Calculated properties

L10 HgPd by r2SCAN meta-GGA → E_form -0.2 eV/atom; vs experimental value: formation enthalpy -11.3 kcal/mol
PdKCsC2 (P3m1, trigonal) by r2SCAN meta-GGA → bulk modulus B0 33 GPa
MgLiKSbP (P4/nmm, tetragonal) by r2SCAN meta-GGA → energy width ΔE of the transparent range above the lowest plasmon resonance 0.58 eV, width of the hyperbolic energy window 2.11 eV, chroma √(a*² + b*²) 60, L* 76, a* (+ red, − green) -1, b* value 60
Mg2SnGeSb4 (I-4), (103) surface by r2SCAN meta-GGA → surface energy 0.6 J/m^2
Ni3Cd2O8 (C2/m, monoclinic) by r2SCAN+U → ρ 6.29 g/cm³, formation energy ΔEcp relative to the most competing phases 35 meV atom⁻¹
AlZnON (P3m1, trigonal) by r2SCAN meta-GGA → ρ 4.63 g/cm³, formation energy ΔEcp relative to the most competing phases 6 meV atom⁻¹, cohesive energy (E_coh) 4.86 eV/atom
ordered Y2Ge0.5Si1.5O7 (Pm, monoclinic) by r2SCAN meta-GGA → G 60 GPa, Young's modulus (Y) 153 GPa
AlNb2B6 (P6/mmm, hexagonal) by phonons alone in r2SCAN, at 300 K → electronic mean free path ℓ at T = 300 K calculated with r²SCAN 7.0 nm
GaAuZr (F-43m, cubic) by HSEsol → atomic volume 20 Å^3/atom
LiAl4O8H3 (Pm, monoclinic) by r2SCAN, of the electrons alone, at long wavelengths → birefringence 0.029, optical refractive index 1.711
CdLi2Si(110) (F-43m, cubic) by r2SCAN+rVV10 → surface energy 0.9 J/m^2
AgDyBaTe3 (Cmcm, orthorhombic), temperature: 300 by r2SCAN+rVV10 → lattice contribution to the c-axis thermal conductivity at 300 K from Boltzmann transport theory at the r2SCAN level 1.23 W/(m·K)
Au3Sn4 (R-3m), start: r²SCAN by G₀W₀@r2SCAN → τe at 2 eV (G₀W₀) 13.6 fs, single-shot GW inelastic MFP of excited electrons at 2 eV 14.5 nm, hot-hole lifetime at 2 eV (G0W0) 10.0 fs, G0W0 hole inelastic mean free path at 2 eV 8.0 nm, single-shot GW inelastic MFP of excited electrons at 5 eV 1.9 nm
ZnLi3 (Pm-3m, cubic) by r2SCAN meta-GGA → total magnetic moment per atom 0.0 μB/atom
SnTe2O6 (P2_1/c, monoclinic), gap: G0W0 by derived from HSE06, and from the Bethe-Salpeter equation (on r2SCAN's bands, from G0W0's gap), with any spin-orbit correction → E_opt (lowest bright exciton, with any SOC correction) 4.92 eV
Zr9S2 (P2_1/c, monoclinic) by DFT (PBEsol) → E_form -0.6 eV/atom
MoO2Cl2 (C2/m) by r2SCAN meta-GGA → ρ 2.99 g/cm³, formation energy ΔEcp relative to the most competing phases -36 meV atom⁻¹, cohesive energy (E_coh) 4.41 eV/atom; vs experimental value: MoO2Cl2 (phase not stated): density 3.31 g/cm³ (290 K)
CuWO4 (P-1), temperature: 300 by Boltzmann equation in PET-OMat, on a structure that the potential relaxed and DFT didn't → wave-like tunneling fraction of κL at 300 K from the Boltzmann transport equation with a machine learning potential 3.20 %, MLIP-BTE ratio of four-phonon to total scattering for heat-conducting modes at T = 300 K 7.8 %, MLIP-BTE mean free path Λ50 at 50% thermal conductivity accumulation at 300 K 36.9 nm, κph(300 K) along a from Boltzmann transport with a machine-learned force field 5.46 W/(m·K), κph,b (300 K, MLIP + BTE) 4.28 W/(m·K), lattice thermal conductivity along [001] at 300 K obtained by solving the BTE with MLIP force constants 9.00 W/(m·K)
Cu3RbSe2 (C2/m, monoclinic) by HSE06 hybrid DFT → calculated minimum direct energy gap 1.05 eV
Ga4TeSe3 (P3m1), carriers: holes by a model fitted to full electron-phonon transport (PBEsol, on bands fitted to HSE06's, with spin-orbit coupling) → optimal orientation-averaged p-type S²σ from a model fitted to full e-ph matrix elements 6.1 μW/(cm K²)
RhMg5Y (Cmcm, orthorhombic), spin-orbit: if heavy by r2SCAN meta-GGA → line resistivity at 8 nm linewidth and 300 K (square cross-section, r2SCAN with any spin-orbit coupling correction) 20.4 micro-ohm cm
ordered Mg0.375Cd0.625Sb (P1, triclinic), temperature: 900, bands: hse06, carriers: holes, doping: 19 by AMSET without the carriers' screening of phonons (r2SCAN's bands fitted to HSE06's, with spin-orbit coupling) → AMSET thermopower at 900 K for 10¹⁹ cm⁻³ hole doping 350 uV/K, (S²σ)_max for hole doping (AMSET, T = 900 K) 19.2 μW/(cm K²), peak thermoelectric power factor (PF) for holes along the most favorable axis calculated with AMSET at 900 K 21.7 μW/(cm K²), AMSET p-type PF_best/PF_worst at 900 K and the optimal doping for the best axis 1.3, maximum p-type thermoelectric figure of merit at 900 K (assumed κL) 0.96
NaCl-type HoS by r2SCAN meta-GGA → ω_log (r2SCAN) 11.5 meV, London magnetic penetration depth of the defect-free crystal from r2SCAN 36 nm, intrinsic coherence length ξ0 from r²SCAN 211 nm, relative spread of the superconducting gap Δk across the Fermi surface in r2SCAN 59 %, λ⟨ω²⟩ (r2SCAN) 197 meV²
Fe8MnTa7Sb8 (F-43m, cubic) by r2SCAN meta-GGA → total magnetic moment per atom 0.0 μB/atom